DFT (r2SCAN) predicts that Cd5Hg2S6Se in Imm2 has a volume of 26.0 Å³ per atom. PET-MAD-S 1.6 (machine-learned potential) predicts that BaMgAsCl in P4/nmm has an elastic constant C44 of 16.78 GPa, a Poisson's ratio (Hill average) of 0.260, a longitudinal speed of sound in a polycrystal of 3.963 km/s, a transverse speed of sound in a polycrystal of 2.256 km/s and an elastic Debye temperature of 246.4 K. DFT (PBEsol) predicts that SiC2As4 in Pn-3m has a volume of 69.1 Å³ per atom. DFT (r2SCAN) predicts that ordered Ga0.2In0.8N in Imm2 has a volume of 14.7 Å³ per atom. DFT (r2SCAN) predicts that Na3PS4 in Pmn21 has a density of 1.835 g/cm³, a mean distance to the nearest neighbour of 2.296 Å, a lattice constant a of 8.433 Å, a lattice constant b of 7.269 Å, a lattice constant c of 6.738 Å and a mean distance from P to its 4 nearest neighbours of 2.049 Å. As measured, Na3PS4 (cubic, I-43m) has a density of 2.2 g/cm³ (approximate value). SevenNet-l3i5 (machine-learned potential) gives InAlO3 in Pm-3m a volume of 10.3 Å³ per atom. hybrid DFT (HSE06) gives AlB2-type CrB2 a lowest optical phonon at the zone centre (negative if imaginary) of 427.8 cm⁻¹. r2SCAN+D3(BJ)-ATM gives CaV2O6 in C2/m (-4.5% biaxial strain parallel to (001)) a mean electronic relative permittivity of 3.883 and a long-wavelength refractive index (mean over directions) of 1.971.